DFT results

CaNO2Ta [Pmc2_1]; r²SCAN; ⟨q_Bader⟩(Ca) 1.58 e; ⟨q_Bader⟩(Ta) 2.83 e; ⟨q_Bader⟩(O) -1.38 e; ⟨q_Bader⟩(N) -1.65 e
Cs2SiS3 [C2/m]; r²SCAN+rVV10; ⟨q_Bader⟩(Cs) 0.82 e; ⟨q_Bader⟩(Si) 2.67 e; ⟨q_Bader⟩(S) -1.44 e
NiZn15 [P-6m2]; r²SCAN; ⟨q_Bader⟩(Ni) -0.30 e; ⟨q_Bader⟩(Zn) 0.02 e
In2Mg2Rh3 [R-3m]; r²SCAN; ⟨q_Bader⟩(Mg) 1.53 e; ⟨q_Bader⟩(Rh) -1.31 e; ⟨q_Bader⟩(In) 0.43 e
Bi2NpO6 [Pnnm]; r²SCAN+U; ⟨q_Bader⟩(Bi) 1.97 e; ⟨q_Bader⟩(Np) 2.83 e; ⟨q_Bader⟩(O) -1.13 e
Cu6GaSn [P-6m2]; r²SCAN; ⟨q_Bader⟩(Cu) -0.08 e; ⟨q_Bader⟩(Ga) 0.20 e; ⟨q_Bader⟩(Sn) 0.26 e
Ce2Hf2O7 pyrochlore; r²SCAN+U; ⟨q_Bader⟩(Ce) 2.16 e; ⟨q_Bader⟩(Hf) 2.72 e; ⟨q_Bader⟩(O) -1.40 e
KAuF6 [R-3m]; r²SCAN; ⟨q_Bader⟩(K) 0.93 e; ⟨q_Bader⟩(Au) 2.21 e; ⟨q_Bader⟩(F) -0.52 e
TiRhPd [P63/mmc]; r²SCAN; ⟨q_Bader⟩(Ti) 1.53 e; ⟨q_Bader⟩(Rh) -0.93 e; ⟨q_Bader⟩(Pd) -0.60 e
BiDyK2Te4 [P2/m]; r²SCAN+rVV10; ⟨q_Bader⟩(K) 0.79 e; ⟨q_Bader⟩(Dy) 1.80 e; ⟨q_Bader⟩(Bi) 0.91 e; ⟨q_Bader⟩(Te) -1.07 e
Hf4In2Zn [Cmmm]; r²SCAN; ⟨q_Bader⟩(Hf) 0.53 e; ⟨q_Bader⟩(Zn) -1.16 e; ⟨q_Bader⟩(In) -0.42 e
PdS4Y6 [Cmcm]; r²SCAN; ⟨q_Bader⟩(Y) 1.60 e; ⟨q_Bader⟩(Pd) -2.73 e; ⟨q_Bader⟩(S) -1.71 e
La2InGa2 [Cmmm]; r²SCAN; ⟨q_Bader⟩(La) 1.30 e; ⟨q_Bader⟩(In) -0.88 e; ⟨q_Bader⟩(Ga) -0.86 e
cubic pyrochlore Cd2O7Re2; r²SCAN; ⟨q_Bader⟩(Cd) 1.34 e; ⟨q_Bader⟩(Re) 2.65 e; ⟨q_Bader⟩(O) -1.14 e
filled skutterudite Fe4P12Tb; r²SCAN; ⟨q_Bader⟩(Tb) 1.76 e; ⟨q_Bader⟩(Fe) 0.27 e; ⟨q_Bader⟩(P) -0.24 e
NbPt9Zr2 [P4/mmm]; r²SCAN; ⟨q_Bader⟩(Zr) 1.95 e; ⟨q_Bader⟩(Nb) 1.66 e; ⟨q_Bader⟩(Pt) -0.62 e